crystal, symmetry, system, functional, remark, result
amorphous In-Ga-Zn oxide (In:Ga:Zn = 4:2:3), -, "In atom (bonded to 5 O; 3.03 Å from the defect) at interstitial H (charge -1; as a hydroxyl; nearest metals Zn at 2.3 Å, Ga at 2.3 Å, Zn at 2.6 Å, Zn at 2.7 Å and In at 2.7 Å)", r2SCAN meta-GGA, "such values missed their lab check, which had only other elements; a learned potential made the glass; metals trap two of the electrons, and in HSE06 such forms are almost never as stable as charge +1", quadrupole coupling C_Q of ¹¹⁵In 177 MHz; field-gradient asymmetry η 0.89
gas-phase reaction B(CF3)3 → B(CF3)2 + CF3, -, -, PBE0-D3(BJ), -, B-C distance to the leaving ligand in the reactant 1.604 Å; total Wiberg-Mayer bond order to the leaving ligand 0.92; relaxed force constant of the bond that breaks 348 N/m; Bader charge on the leaving ligand in the reactant -0.66 e; electronic dissociation energy to unrelaxed fragments 426 kJ/mol
gaseous AsCl2(OtBu), -, -, PBE0-D3(BJ), -, dipole moment 2.25 D; HOMO energy -8.20 eV; calculated HOMO-LUMO gap 6.94 eV; zero-point energy 338.3 kJ/mol; standard entropy at 298 K 437 J/(mol K); harmonic wavenumber of the strongest infrared band 964 cm-1
TaCl5 adsorbed on bare NiAl(110), -, "coverage 1.08 per nm², intact", r²SCAN+rVV10, -, shortest bond from adsorbate Cl to surface Al 2.41 Å; shortest bond from adsorbate Ta to surface Ni 2.41 Å; largest change in Ta-Cl bond length on adsorption 0.177 Å
gas-phase dissociation TeH(iPr)⁺ → TeH⁺ + iPr, -, -, ωB97M-V//ωB97X-D3(BJ), not checked against measurements, dissociation energy at 0 K 2.99 eV
Ir (iridium), Fm-3m, "W solute atom at an Ir lattice site, coherent TB on (111),", PBEsol on r²SCAN geometries, not checked against measurements; the reference site may not be converged, "segregation energy (on the site nearest the fault plane, negative if bound) -0.106 eV; segregation energy (on the lowest site near the fault, negative if bound) -0.126 eV"
solid Al(C11H24N3)3 (C11H24N3 has SMILES CCN(CC)C(=NC(C)C)[N-]C(C)C), -, "molecular crystal, space group C2/c, Z = 2 in the primitive cell, hypothetical structure based on the In analogue", r²SCAN+rVV10//rev-vdW-DF2, the same calculation in rev-vdW-DF2 missed its lab check on differences between like compounds, static sublimation energy (no vibrations) 169.1 kJ/mol; sublimation enthalpy at 298 K (estimated as the static energy minus 2RT) 164.1 kJ/mol
solid Al(C4H14BN2)2H (C4H14BN2 has SMILES CN(C)[BH2-]N(C)C), -, "molecular crystal, space group Pnn2, 2 formula units per primitive cell, an ordered model of a disordered crystal", r²SCAN+rVV10//rev-vdW-DF2, the same calculation in rev-vdW-DF2 missed its lab check on differences between like compounds, static sublimation energy (no vibrations) 108.6 kJ/mol; sublimation enthalpy at 298 K 105.1 kJ/mol
amorphous phase of InGaZnO4 (270 K/ps quench), -, "O atom (bonded to 2 Ga and 1 Zn; 3.15 Å from the defect) at an O vacancy (charge 0; the missing O was bonded to 1 In and 2 Zn; nearest metals Zn at 1.7 Å, Zn at 1.7 Å, In at 2.5 Å, Ga at 3.6 Å and Zn at 3.6 Å)", r2SCAN meta-GGA, not checked against measurements; a learned potential made the glass; with the core hole its sign may differ, initial-state O 1s binding-energy shift (relative to its element's mean in the defect-free film) -0.44 eV; initial-state O 1s binding-energy shift (relative to the same atom without the defect) 0.19 eV
non-crystalline In–Ga–Zn oxide with [In]:[Ga]:[Zn] = 2:1:1, -, "O atom (of a hydroxyl; neighbours Zn at 2.06 Å (which has 5 O), Ga at 2.08 Å (5 O), In at 2.12 Å (6 O); H at 0.997 Å; 1.0 Å from the defect) at interstitial H (charge +1; as a hydroxyl; nearest metals Zn at 2.5 Å, Ga at 2.5 Å, In at 2.6 Å, Ga at 2.7 Å and In at 2.8 Å)", r2SCAN meta-GGA, "not checked against measurements; a learned potential made the glass; without the cell's charged background, about 0.2 eV higher per unit of positive charge; with the core hole its sign may differ", initial-state O 1s binding-energy shift (relative to its element's mean in the defect-free film) 0.83 eV; initial-state O 1s binding-energy shift (relative to the same atom without the defect) 1.36 eV
gas-phase dissociative electron attachment e⁻ + Mg(NH2)(NEtMe) → Mg(NEtMe)⁻ + NH2, -, -, ωB97M-V//ωB97X-D3(BJ), not checked against measurements, thermochemical threshold energy at 0 K 2.52 eV
Cr adatom on free-standing monolayer 2H-MoS2, -, -, rev-vdW-DF2, -, most stable charge with Fermi level in mid gap 1 e
polar orthorhombic (Pca21) HfO2 with Ba on 3.12% of the cation sites and Nb on 6.25% of the cation sites, -, "stress-free, one quasi-random Hf29Nb2BaO64 cell", r²SCAN+rVV10, -, mean static permittivity (at fixed strain) 23.2; static permittivity along the long axis a (at fixed strain) 20.7; static permittivity along b (at fixed strain) 25.6; static permittivity along the polar axis c (at fixed strain) 23.2
low-cristobalite SiO2 (101) facet terminated by single silanols at 4.9/nm², -, "Zr atom (in C6H20HfN3O3Zr; bonded to 3 O, and to 2 O of the surface) of the adsorbed product of the step Zr-O-H* + Hf(NMe2)4 → Zr-O-Hf(NMe2)3* + HNMe2 (earlier: ZrCl4 binds at O-H and loses Cl as HCl, then H2O replaces the grafted group's Cl with OH, releasing HCl (three times)), at a coverage of 0.61/nm²", r²SCAN ΔSCF on r²SCAN+rVV10 geometries, "its lab check passed, but had no case like this; its calibration, in a metal, may not carry over; the product may have lower forms; less sure, as electrons probably drifted into a level that the hole pulls down; less sure for a transition metal in a compound", "core-level Zr 3d5/2 binding energy (from the vacuum level of the adsorbate-free surface, calibrated to one measured line) 187.76 eV"
"fluorinated wurtzite ZnO(10-10), with 11.9 F per nm²", -, "O atom (in ClMoO2; bonded to Mo) of reacted MoO2Cl2 (split into ClMoO2 (on F, O and Zn) and Cl (on Zn)), at a coverage of 0.75/nm²", r²SCAN ΔSCF on r²SCAN+rVV10 geometries, "its lab check passed, but had no case like this; the surface is metastable, as it has a lower form; other products may be lower", initial-state part of the O 1s shift (relative to the substrate's own line) 0.74 eV
bare α-Al2O3(0001), -, "surface Al atom (bonded to 3 O, and to Cl of the adsorbate; 0.4 Å above the adsorbate-free surface's top heavy atom; one of 3 alike) beside reacted NbCl5 (split into Cl4Nb (on Al and O) and Cl (on Al)), coverage 0.73 per nm²", r²SCAN+rVV10, other products may be lower, shortest bond length Al-O 1.70 Å; longest bond length Al-O 1.81 Å; bond length Al-Cl (to the adsorbate) 2.24 Å
"amorphous Ta2O5 with 4.7 OH per nm², carrying the product of O-H* + Ru(tmm)(CO)3 → O-Ru(CO)3(tmm·H)*", -, "H2 adsorbed, 1.27 nm² cell", transition-state theory on optB88-vdW//r²SCAN+rVV10, not checked against measurements; one patch of a glass that a learned potential made; the slab has a lower form, Arrhenius activation energy of molecular desorption (250 °C) 0.20 eV; log10 of the rate constant of molecular desorption in s⁻¹ (150 °C) 10.2; log10 of the rate constant of molecular desorption in s⁻¹ (250 °C) 10.6; log10 of the rate constant of molecular desorption in s⁻¹ (350 °C) 10.9; log10 of the rate constant of molecular desorption in s⁻¹ (450 °C) 11.1
HfZrO4 (hafnium zirconate), Pc, "Si atom occupying a Hf lattice site (Si_{Hf}), polar orthorhombic phase, Hf and Zr in alternate (001) planes, charge +1, spin 1/2, about C1 symmetry, nucleus: Zr with 7 O at 2.10 to 2.22 Å, 2.14 Å from the atom with the most spin", HSE06 hybrid DFT, the isotropic part lacks core polarization, axial ⁹¹Zr hyperfine coupling b (A∥ = a + 2b) 0.50 MHz
"amorphous Si3N4 film surface with NH2 and NH site densities of 4.3 and 4.3 nm⁻², respectively", -, "H2O adsorbed on a full inhibitor layer of benzotriazole (bound by benzotriazole + NH2* → C6H4N3* + NH3; 3.4 per nm²), 1.16 nm² periodic slab, gas held at 10 Pa", transition-state theory on optB88-vdW//r²SCAN+rVV10, r2SCAN+rVV10 missed its lab check on layers' densities and losses; one patch of a glass that a learned potential made; the slab has a lower form, "log10 of the equilibrium fractional coverage by the intact molecule, ignoring reactions (250 °C) -5.8"
non-crystalline In–Ga–Zn oxide with [In]:[Ga]:[Zn] = 1:3:6, -, "Zn atom (neighbours O at 1.87, 1.96 and 1.98 Å; nearest metal Ga at 3.02 Å; 1.94 Å from the defect) with the most spin in its sphere at an O vacancy (charge +1; the missing O was bonded to 1 In, 2 Ga and 1 Zn; nearest metals Ga at 1.7 Å, Zn at 1.9 Å, In at 2.5 Å, Ga at 2.7 Å and Ga at 3.0 Å)", r2SCAN meta-GGA, a learned potential made the glass; it may ionize in a larger cell; this form is never the stable one in HSE06, net s spin on the atom (in its PAW sphere) 0.049 electrons; net p spin on the atom (in its PAW sphere) 0.038 electrons; net d spin on the atom (in its PAW sphere) 0.003 electrons
a shorted capacitor of polar (Pca21) Hf0.5Zr0.5O2 (111) between Ag(111) electrodes, -, "6 cation planes thick, ordered alloy, fcc Ag strained to fit the film, abrupt single-domain model, polarization counted from cubic fluorite, planes counted from the interface that the polarization points away from", r²SCAN+rVV10, not checked against measurements; the electrode is strained by up to 6.6%; an electrode reconstructed, mean cation Bader charge in cation plane 1 2.63 e; mean cation Bader charge in cation plane 2 2.67 e; mean cation Bader charge in cation plane 3 2.67 e; mean cation Bader charge in cation plane 4 2.67 e; mean cation Bader charge in cation plane 5 2.67 e; mean cation Bader charge in cation plane 6 2.60 e
non-crystalline In–Ga–Zn oxide with [In]:[Ga]:[Zn] = 2:2:1, -, "O atom (bonded to 2 In, 1 Ga and 1 Zn; 2.36 Å from the defect) at interstitial H (charge +1; as a hydroxyl; nearest metals Zn at 2.3 Å, In at 2.5 Å, Zn at 2.6 Å, In at 2.6 Å and In at 2.8 Å)", HSE06 on r²SCAN geometries, such values missed their lab check; a learned potential made the glass, quadrupole coupling C_Q of ¹⁷O 1.46 MHz
amorphous HfO2 with 6.7 OH per nm², -, "reaction MoO2Cl2 → MoO2Cl* + Cl* at a full inhibitor layer of butylphosphonic acid (bound by BuPO3H2 + OH* → PC4H10O3* + H2O; 3.3 per nm²), 1.19 nm² cell", optB88-vdW//r²SCAN+rVV10, not checked against measurements; one patch of a glass that a learned potential made, reaction energy (from the separated reactants to the adsorbed products) -0.77 eV
"MFM capacitor at 0 V (ferroelectric: tetragonal P4mm BaTiO3 (001), both electrodes: Rh (001))", -, "17 cation planes thick, ending in TiO2, fcc Rh strained to fit the film, abrupt single-domain model, planes counted from the interface that the polarization points away from", r²SCAN+rVV10, not checked against measurements, density of states at the Fermi level in cation plane 7 0.0014 per eV per cation; density of states at the Fermi level in cation plane 8 6.5e-05 per eV per cation; density of states at the Fermi level in cation plane 9 0.0086 per eV per cation; density of states at the Fermi level in cation plane 10 0.00031 per eV per cation; density of states at the Fermi level in cation plane 11 0.040 per eV per cation; density of states at the Fermi level in cation plane 12 0.0011 per eV per cation
isolated neutral Zr–Te diatomic system, -, "lowest electronic state found, relative to the separated-atom limit", scalar-relativistic MP2, not checked against measurements, interaction energy (0.4 Å apart) 5643.7 eV; interaction energy (0.45 Å apart) 4036.0 eV; interaction energy (0.5 Å apart) 2997.3 eV; interaction energy (0.6 Å apart) 1734.5 eV; interaction energy (0.7 Å apart) 1021.0 eV; interaction energy (0.8 Å apart) 610.7 eV
zircon-type hafnium(IV) silicate, -, "defect pair of a N atom occupying an O lattice site and an O-site vacancy (N_{O}–V_{O}), charge +2, spin 1/2, about Cs symmetry, nucleus: O with 1 Si at 1.63 Å and 2 Hf at 2.09 to 2.35 Å, 2.91 Å from the atom with the most spin, mean of 2 alike", r²SCAN on HSE06 geometries, -, quadrupole coupling eQVzz/h of ¹⁷O -2.61 MHz; net spin on the atom (in its Voronoi cell) 0.016 electrons
SiO2/4H-SiC(1-100) stack, -, Si atom (bonded to 1 F at 1.59 Å and 3 C at 1.86 to 1.87 Å; bonded to the added F; 0.3 Å into the 4H-SiC from the interface) at a Si dangling bond (backed by three C) with added F (charge 0; 0.5 Å into the amorphous SiO2 from the interface) in a stack, r²SCAN ΔSCF on HSE06 geometries, atoms' shifts narrowly missed their lab check; one small model of the interface; the frozen core made Si's shifts 12% too large in test molecules, core-level Si 2p binding-energy shift (relative to the mean line inside the 4H-SiC without the defect) 0.84 eV
the reaction MoCl4* + Al* → MoCl3* + AlCl* on Mo(321), -, -, rev-vdW-DF2, "this method missed its lab check; the barrier may be too low, as DFT didn't follow the whole path; a reactant or product has no intact minimum", activation barrier from the separately adsorbed reactants 0.71 eV
gas-phase reaction RhCp(C4H6) → Rh(C4H6) + Cp, -, C4H6: butadiene, ωB97M(2)//PBE0-D3(BJ), not checked against measurements; far from the other functionals, bond dissociation enthalpy at 298 K 477.8 kJ/mol
hydrogen-covered (000-1) surface of 4H-SiC, -, "reaction SiH2Cl2(g) + H* → SiH2Cl* + HCl(g) (exchange with a surface group; the two bonds swap partners) at a surface C atom, lateral cell size 0.98 nm²", r²SCAN+rVV10, -, length of the new Si-C bond in the product 1.85 Å
ZrN, Fm-3m, "Na migration by the vacancy mechanism, on Zr's site, paired with a vacancy of Zr, rich limits set by the pure elements or spontaneous vacancies, ignoring other compounds", PBEsol on r²SCAN geometries, the same calculation in r2SCAN missed its lab check; diffusion in real samples may be far faster, activation energy of diffusion with equilibrium vacancies (Zr-rich) 6.95 eV; activation energy of diffusion with equilibrium vacancies (N-rich) 3.98 eV
Nb, Im-3m, Os on Nb's site at the top of the slip by 1/2[1-11] on (110), PBEsol on r²SCAN geometries, not checked against measurements, "segregation energy (on the site nearest the fault plane, negative if bound) 0.383 eV; segregation energy (on the lowest site near the fault, negative if bound) 0.010 eV"